Calculated properties

## theta-alumina (C2/m), nitrogen–hydrogen complex (N_{O}–H_{i}), charge -1, spin 1/2, on the O site with 3 Al at a mean 1.83 Å, about Cs symmetry, nucleus: O with 4 Al at 1.84 to 2.00 Å, 2.38 Å from the atom with the most spin, mean of 2 alike
r²SCAN on HSE06 geometries results
remark: this charge is never the stable one
quadrupole coupling eQVzz/h of ¹⁷O: -0.70 MHz
net spin on the atom (in its Voronoi cell): 0.032 electrons

## monoclinic HfO2 (P21/c), Ca on Hf's site, charge -1, spin 1/2, about C1 symmetry, nucleus: O with 3 Hf at 2.04 to 2.19 Å, 2.74 Å from the atom with the most spin
PBEsol on HSE06 geometries results
remark: this charge is never the stable one; the sign means little, as η is near 1
quadrupole coupling eQVzz/h of ¹⁷O: -1.41 MHz

## cubic yttrium oxide, cobalt incorporated on the yttrium sublattice (Co_{Y}), charge +2, spin 3, on the Y site with 6 O at a mean 2.28 Å, about C1 symmetry, nucleus: O with 4 Y at 2.20 to 2.37 Å, 5.39 Å from the atom with the most spin
r²SCAN on HSE06 geometries results
remark: a lower, rearranged state exists
quadrupole coupling eQVzz/h of ¹⁷O: 1.17 MHz
net spin on the atom (in its Voronoi cell): 0.083 electrons

## HfZrO4 (Pc), Co on Hf's site, polar orthorhombic phase, Hf and Zr in alternate (001) planes, charge -3, spin 1, about C1 symmetry, nucleus: O with 2 Zr at 2.09 to 2.14 Å and 1 Hf at 2.16 Å, 2.42 Å from the atom with the most spin
r²SCAN on HSE06 geometries results
quadrupole coupling eQVzz/h of ¹⁷O: -1.04 MHz
net spin on the atom (in its Voronoi cell): 0.013 electrons

## monoclinic ZrO2 (P21/c), Cl on O's site next to Ta on Zr's site, charge -1, spin 1/2, on the O site with 3 Zr at a mean 2.09 Å, about C1 symmetry, nucleus: O with 3 Zr at 2.04 to 2.15 Å, 3.44 Å from the atom with the most spin
r²SCAN on HSE06 geometries results
remark: this charge is never the stable one; the sign means little, as η is near 1
quadrupole coupling eQVzz/h of ¹⁷O: -0.47 MHz

## hafnon (hafnium silicate), nitrogen–yttrium complex (N_{O}–Y_{Hf}), charge 0, spin 1, about Cs symmetry, nucleus: O with 1 Si at 1.60 Å and 2 Hf at 2.12 to 2.27 Å, 2.7 Å from the atom with the most spin, mean of 2 alike
r²SCAN on HSE06 geometries results
remark: the sign means little, as η is near 1
quadrupole coupling eQVzz/h of ¹⁷O: -2.26 MHz

## rutile (titanium dioxide), magnesium–hydrogen complex (Mg_{Ti}–H_{i}), charge 0, spin 1/2, about C1 symmetry, nucleus: O with 3 Ti at 1.92 to 2.01 Å, 2.69 Å from the atom with the most spin
r²SCAN on HSE06 geometries results
remark: this charge is never the stable one
quadrupole coupling eQVzz/h of ¹⁷O: 1.33 MHz
net spin on the atom (in its Voronoi cell): 0.032 electrons

## quartz-type germanium dioxide, aluminum–vacancy complex (Al_{Ge}–V_{O}), charge 0, spin 1/2, about C1 symmetry, nucleus: O with 2 Ge at 1.74 to 1.78 Å, 1.78 Å from the atom with the most spin
PBEsol on HSE06 geometries results
remark: the sign means little, as η is near 1
quadrupole coupling eQVzz/h of ¹⁷O: -6.40 MHz